{"compound": "Co3NiGeSi3", "space_group": "R3", "system": "+0.75% shear strain between [11-20] and [1-100]", "method": "PBEsol", "mean NN distance [Å]": 2.315, "shortest Co–X distance (X in the first shell) [Å]": 2.295, "distance from cobalt to the furthest atom in its first coordination sphere [Å]": 2.781}